Simulation summary

non-crystalline InGaZnO₄ formed by cooling at 270 kelvin per picosecond, O atom (bonded to 2 In and 1 Zn; 2.97 Å from the defect) at an O vacancy (charge +2; the missing O was bonded to 2 In and 2 Zn; nearest metals In at 2.2 Å, In at 2.4 Å, Zn at 2.7 Å, Zn at 2.9 Å and Zn at 3.1 Å)
functional: DFT (r2SCAN)
remark: such values missed their lab check; a learned potential made the glass
nuclear quadrupole coupling constant C_Q of ¹⁷O: 4.19 MHz
EFG asymmetry parameter η: 0.53

alpha-quartz SiO₂ (P3₂21, No. 154), Sn_Si–V_O center, μ_tot(q = +2) = 0 μB, μ_tot(q = +1) = 1 μB
functional: HISS
remark: it has rearranged away from the named sites; one charge is never the lowest (negative U); an unsure charge correction; such values missed their lab check
E_em^vert (e⁻ capture, initial q = +2): 2.99 eV
vertical photoionization energy for electron emission from charge state +1: 8.44 eV
vertical emission energy for radiative capture of a hole by the defect in charge state +1: 0.54 eV
vertical hole photoionization energy of the defect in charge state +2: 5.98 eV

the gas-phase dissociative ionization e⁻ + SnFBr2 → SnBr2⁺ + F + 2 e⁻
functional: CCSD(T)//ωB97X-D3(BJ)
remark: not checked against measurements
thermochemical threshold E_th(0 K): 12.51 eV

NiSi (Pnma, No. 62), MnP-type phase, lattice parameters b < a < c, shear deformation in the (010)[100] system with relaxation of the other stresses
functional: DFT (r2SCAN)
length of the most stretched Ni–Si bond at 15.2% shear strain: 2.685 angstrom
length of the most stretched Ni–Si bond at 16.4% shear strain: 2.723 angstrom
length of the most stretched Ni–Si bond at 17.5% shear strain: 2.760 angstrom
length of the most stretched Ni–Si bond at 18.4% shear strain: 2.790 angstrom
length of the most stretched Ni–Si bond at 19.2% shear strain: 2.961 angstrom
length of the most stretched Ni–Si bond at 21% shear strain: 3.026 angstrom

thermal Ru ALD on Ru(0001) (Ru(p-cymene)(TMM)/purge/N₂O/purge), doses: 10 Pa for 2 s then 100 Pa for 10 s, with 5 s purges, cymene: p-cymene, tmm: trimethylenemethane
functional: a mean-field microkinetic model on optB88-vdW//rev-vdW-DF2 (worse than guessing on published processes)
remark: this model missed its lab check; the model has no sink for the precursor's carbon, so any that stays limits growth; self-limited growth, with solid C favoured
net growth per cycle of ruthenium at a deposition temperature of 300 °C: 0.94 atoms/nm²

Sc3P2 (Pnma), r2SCAN structure, axes b < a < c
functional: HSE06 + Boltzmann transport with a constant mean free path
remark: the same calculation in r2SCAN missed its lab check; the mean Hall coefficient's sign depends on the scattering that is assumed; so anisotropic that a polycrystal's value can lie far from the mean
ordinary Hall effect (OHE) coefficient in a weak a-axis magnetic field at 295 K (negative for electrons): -3.61 ×10⁻¹⁰ m³/C
initial slope dρ_H/dB of the ordinary Hall resistivity for B ∥ b at 295 K (negative if electron-like): -5.41 ×10⁻¹⁰ m³/C
normal Hall coefficient at 295 K in a weak magnetic field parallel to c (negative for n-type conduction): -3.22 ×10⁻¹⁰ m³/C
orientationally averaged weak-field ordinary Hall coefficient at 295 K: -4.08 ×10⁻¹⁰ m³/C

S at the Σ11 (332)[1-10] symmetric tilt grain boundary in fcc Cu, one solute atom per 1.20 nm²
functional: DFT (r2SCAN)
remark: this method missed its lab check
E_seg at the most favorable segregation site, relative to a substitutional site in bulk Cu (negative if bound): -0.68 eV

fluorinated monoclinic HfO₂(1̄11) surface at a F coverage of 18.3 nm⁻², ligand transfer F* + Hhfac → hfac* + HF, which hands hfac to a top Hf atom (originally bonded to 5 F and 3 O), 1.31 nm² surface cell
functional: r²SCAN+rVV10
remark: the starting site has a lower form; the surface is metastable, as it has a lower form
bond distance of the new O–Hf bond in the final state: 2.06 angstrom

amorphous Si2N2O with 1.7 NH2, 3.4 OH and 3.4 NH per nm², etch step (*N)(*O)2SiF + HF(g) → (*O)2SiF2 + *NH (HF breaking the Si-N back bond, with a neighbouring group of the surface as the proton's relay), at the Si that starts bonded to F at 1.59, O at 1.62, O at 1.62 and N at 1.70 Å, whose 1.70 Å bond breaks, 1.18 nm² cell
functional: r²SCAN+rVV10
remark: not checked against measurements; one patch of a glass that a learned potential made; one site of one small amorphous model; the surface is metastable, as it has a lower form
adsorption energy E_ads before reaction (negative = exothermic): -0.61 eV

interstitial Ti inside the layer in free-standing monolayer 1T-HfS2
functional: rev-vdW-DF2
remark: a carrier spreads over the cell; the same atoms are lower as another defect; such values missed their lab check
donor level (+1/0) above E_v: 1.02 eV
donor level (+1/0) below E_c: 0.20 eV
charge-state transition energy E(+1/0) on the absolute vacuum scale: -5.50 eV

amorphous SiN:H containing 20 at.% hydrogen (modeled as Si₄₄N₆₂H₂₆), reaction Si-H + HF → Si-F + H2 of one molecule with one Si-H bond, r(Si–H) = 1.49 Å, one bond selected for low E_product, attacked Si CN = 1 (H) + 3 (N), leaving H CN = 1 (Si)
functional: transition-state theory on r²SCAN+rVV10
remark: not checked against measurements; the glass is a bond-switching model; no tunnelling or back reaction
log10 prefactor (s⁻¹, incl. ZPE term, 25 °C): 14.6
intrinsic rate constant at 400 °C with the molecule in place at the bond (log10 of the value in s⁻¹): 6.3
common logarithm of the rate per bond in s⁻¹ at sorption equilibrium with 1 bar of gas at 400 °C: -0.3
log10 prefactor (s⁻¹, incl. ZPE term, 400 °C): 13.9
intrinsic rate constant at 900 °C with the molecule in place at the bond (log10 of the value in s⁻¹): 9.3
common logarithm of the rate per bond in s⁻¹ at sorption equilibrium with 1 bar of gas at 900 °C: 2.4

In₂O₃ in the amorphous phase, In atom (with a share of the trapped electrons; neighbours O at 2.07, 2.11 and 2.16 Å; nearest metal In at 2.80 Å; 1.76 Å from the defect) at an O vacancy (charge 0; the missing O was bonded to 4 In; nearest metals In at 1.8 Å, In at 2.0 Å, In at 2.6 Å, In at 3.0 Å and In at 3.7 Å)
functional: DFT (r2SCAN)
remark: not checked against measurements; a learned potential made the glass; it may ionize in a larger cell; with the core hole its sign may differ
ΔE_B(In 1s, initial state) with respect to the pristine-film In average: 0.44 eV
initial-state ΔBE(In 1s) vs. the same atom without the defect: 0.29 eV

aqueous cleavage of the Sn-O bond of Sn(OH)3-OIn(OH)2(H2O) (a cluster model of an oxide of In, Ga, Zn or Sn, such as IGZO or ITO) by HF2⁻, 3 additional explicit water molecules, 1 M etchant, pathway in which the metal first binds the incoming group
functional: LC-ωPBE-D3(BJ)/SMD//B3LYP-D4
remark: this method missed its lab check; the change with temperature is unreliable; the metal has fewer neighbors than in many solids, so may react far more easily than its film; the metal may hold too few waters; ωB97M-V's barriers on metals are below measured ones; forms with a further bridge, which can be much lower, were left out
log10 of the per-bond transition state theory rate in s⁻¹ at 80 °C in 1 M etchant: 4.3

H-covered In0.5Ga0.5P(001)-2×2, reaction Zn(CH3)2(g) + H* → ZnCH3* + CH4(g) (exchange with a surface group; the molecule's C atom bonds to the surface group's H atom, and the rest of the molecule stays on the surface) at a surface P atom, one H on each dimer, 1.28 nm² cell
functional: r²SCAN+rVV10
remark: not checked against measurements; one random arrangement of the alloy
activation energy from the adsorbed state: 0.91 eV
E_TS relative to separated reactants: 0.29 eV
ΔE‡_rev (adsorbed products): 1.62 eV
overall energy barrier including desorption (largest rise from any state to a later one): 0.91 eV

amorphous phase of In-Ga-Zn-O with 10:1:1 cation stoichiometry, O atom (bonded to 4 In; 3.99 Å from the defect) at interstitial H (charge -1; as H on metal; nearest metals In at 1.9 Å, In at 2.3 Å, In at 2.9 Å, Ga at 3.1 Å and Ga at 3.4 Å)
functional: DFT (r2SCAN)
remark: such values missed their lab check; a learned potential made the glass; usually not the lowest form at this charge
nuclear quadrupole coupling constant C_Q of ¹⁷O: 1.24 MHz
EFG asymmetry parameter η: 0.76

(0001) face of beta-Si₃N₄ carrying 6.0 NH₂ sites and 6.0 NH sites per nm², band of the scissor of NH2 bonded to Si (5 modes per cell) at the reacting site before the step N-H* + Hf(NEtMe)4 → N-Hf(NEtMe)3* + HNEtMe, cell area 1.5 nm²
functional: r²SCAN+rVV10
remark: such values missed their lab check in r2SCAN+rVV10
intensity-weighted average harmonic wavenumber: 1532 1/cm
vibrational wavenumber in the harmonic approximation with hydrogen exchanged for deuterium: 1147 1/cm